{"compound": "ScNi4Al", "space_group": "F-43m", "method": "r2SCAN", "colour CIELAB (L*)": 77, "colour CIELAB (a*)": 3, "colour CIELAB (b*)": 3, "colour CIELAB (C*)": 4}
{"compound": "Co4GaAl3", "space_group": "Pmmm", "method": "r2SCAN", "colour CIELAB (L*)": 76, "colour CIELAB (a*)": -1, "colour CIELAB (b*)": 10, "colour CIELAB (C*)": 10}
{"compound": "Sr2PtSn", "space_group": "P2_1/m", "method": "r2SCAN", "colour CIELAB (L*)": 69, "colour CIELAB (a*)": 7, "colour CIELAB (b*)": 7, "colour CIELAB (C*)": 10}
{"compound": "YRu2Zn2B", "space_group": "P4/mmm", "method": "r2SCAN", "colour CIELAB (L*)": 74, "colour CIELAB (a*)": -2, "colour CIELAB (b*)": 2, "colour CIELAB (C*)": 3}
{"compound": "Ti2GeH", "space_group": "I4/mcm", "method": "r2SCAN", "colour CIELAB (L*)": 77, "colour CIELAB (a*)": -2, "colour CIELAB (b*)": 1, "colour CIELAB (C*)": 2}
{"compound": "MgPd3", "space_group": "Pmmn", "method": "r2SCAN", "colour CIELAB (L*)": 80, "colour CIELAB (a*)": -1, "colour CIELAB (b*)": 3, "colour CIELAB (C*)": 3}
{"compound": "Ti3Si", "space_group": "Pmmn", "method": "r2SCAN", "colour CIELAB (L*)": 79, "colour CIELAB (a*)": -1, "colour CIELAB (b*)": 3, "colour CIELAB (C*)": 4}
{"compound": "Sr2CoMnO6", "space_group": "I4/mmm", "method": "r²SCAN+U", "colour CIELAB (L*)": 59, "colour CIELAB (a*)": 1, "colour CIELAB (b*)": 0.00, "colour CIELAB (C*)": 1}
{"compound": "HfTa2Ga2", "space_group": "P4/mbm", "method": "r2SCAN", "colour CIELAB (L*)": 72, "colour CIELAB (a*)": 1, "colour CIELAB (b*)": 0.00, "colour CIELAB (C*)": 1}
{"compound": "Mg3Ni4Ga2", "space_group": "C2/m", "method": "r2SCAN", "colour CIELAB (L*)": 79, "colour CIELAB (a*)": 2, "colour CIELAB (b*)": 11, "colour CIELAB (C*)": 11}
{"compound": "Sr2PtAu", "space_group": "Amm2", "method": "r2SCAN", "colour CIELAB (L*)": 72, "colour CIELAB (a*)": 0.00, "colour CIELAB (b*)": 2, "colour CIELAB (C*)": 2}
{"compound": "Sc4CuZn2Al", "space_group": "R-3m", "method": "r2SCAN", "colour CIELAB (L*)": 76, "colour CIELAB (a*)": 1, "colour CIELAB (b*)": 2, "colour CIELAB (C*)": 3}
{"compound": "In5Te6", "space_group": "C2/m", "method": "r²SCAN+rVV10", "colour CIELAB (L*)": 72, "colour CIELAB (a*)": -4, "colour CIELAB (b*)": -10, "colour CIELAB (C*)": 10}
{"compound": "Ba3CrN3", "space_group": "P6_3/m", "method": "r2SCAN", "colour CIELAB (L*)": 58, "colour CIELAB (a*)": -5, "colour CIELAB (b*)": 8, "colour CIELAB (C*)": 9}
{"compound": "CrRh2", "space_group": "P63/mmc", "method": "r2SCAN", "colour CIELAB (L*)": 87, "colour CIELAB (a*)": -1, "colour CIELAB (b*)": 0.00, "colour CIELAB (C*)": 1}
{"compound": "ScMg8Au6", "space_group": "R-3", "method": "r2SCAN", "colour CIELAB (L*)": 83, "colour CIELAB (a*)": -3, "colour CIELAB (b*)": -3, "colour CIELAB (C*)": 4}
{"compound": "SrAg2As2", "space_group": "I4/mmm", "method": "r2SCAN", "colour CIELAB (L*)": 70, "colour CIELAB (a*)": 1, "colour CIELAB (b*)": -2, "colour CIELAB (C*)": 2}
{"compound": "K2RhBr2Cl4", "space_group": "I4/mmm", "method": "r²SCAN+rVV10", "colour CIELAB (L*)": 47, "colour CIELAB (a*)": 1, "colour CIELAB (b*)": -13, "colour CIELAB (C*)": 13}
{"compound": "Ni4IrPt5", "space_group": "P4/mmm", "method": "r2SCAN", "colour CIELAB (L*)": 87, "colour CIELAB (a*)": 0.00, "colour CIELAB (b*)": 3, "colour CIELAB (C*)": 3}
{"compound": "Mg4TiPt5", "space_group": "P4/mmm", "method": "r2SCAN", "colour CIELAB (L*)": 83, "colour CIELAB (a*)": 0.00, "colour CIELAB (b*)": 6, "colour CIELAB (C*)": 6}
{"compound": "La4AgGa2", "space_group": "R-3m", "method": "r2SCAN", "colour CIELAB (L*)": 78, "colour CIELAB (a*)": 2, "colour CIELAB (b*)": -5, "colour CIELAB (C*)": 5}
{"compound": "Pt6Cu5In", "space_group": "P2/m", "method": "r2SCAN", "colour CIELAB (L*)": 80, "colour CIELAB (a*)": 3, "colour CIELAB (b*)": 1, "colour CIELAB (C*)": 3}
{"compound": "Hf4GaAl", "space_group": "P4/mcc", "method": "r2SCAN", "colour CIELAB (L*)": 72, "colour CIELAB (a*)": 0.00, "colour CIELAB (b*)": -5, "colour CIELAB (C*)": 5}
{"compound": "Ba4Pt2I", "space_group": "R-3m", "method": "r²SCAN+rVV10", "colour CIELAB (L*)": 48, "colour CIELAB (a*)": 16, "colour CIELAB (b*)": 4, "colour CIELAB (C*)": 17}
{"compound": "RbInTe", "space_group": "Cmcm", "method": "r²SCAN+rVV10", "colour CIELAB (L*)": 54, "colour CIELAB (a*)": 0.00, "colour CIELAB (b*)": -12, "colour CIELAB (C*)": 12}
{"compound": "YZr2Zn2", "space_group": "Cmcm", "method": "r2SCAN", "colour CIELAB (L*)": 79, "colour CIELAB (a*)": -2, "colour CIELAB (b*)": 0.00, "colour CIELAB (C*)": 2}
{"compound": "Ti2Ta2Rh", "space_group": "I4/mmm", "method": "r2SCAN", "colour CIELAB (L*)": 81, "colour CIELAB (a*)": -2, "colour CIELAB (b*)": 8, "colour CIELAB (C*)": 8}
{"compound": "LaRh3Ge2", "space_group": "P6/mmm", "method": "r2SCAN", "colour CIELAB (L*)": 81, "colour CIELAB (a*)": 1, "colour CIELAB (b*)": 16, "colour CIELAB (C*)": 16}
{"compound": "Pd5GaSe", "space_group": "P4/mmm", "method": "r2SCAN", "colour CIELAB (L*)": 82, "colour CIELAB (a*)": 3, "colour CIELAB (b*)": 2, "colour CIELAB (C*)": 3}
{"compound": "SrCu2Zn", "space_group": "Pmmn", "method": "r2SCAN", "colour CIELAB (L*)": 87, "colour CIELAB (a*)": 0.00, "colour CIELAB (b*)": 9, "colour CIELAB (C*)": 9}
{"compound": "PaSi2", "space_group": "P6/mmm", "method": "r2SCAN", "colour CIELAB (L*)": 74, "colour CIELAB (a*)": 2, "colour CIELAB (b*)": 1, "colour CIELAB (C*)": 3}
{"compound": "filled skutterudite BaPt4Ge12", "method": "r2SCAN", "colour CIELAB (L*)": 73, "colour CIELAB (a*)": 1, "colour CIELAB (b*)": -6, "colour CIELAB (C*)": 6}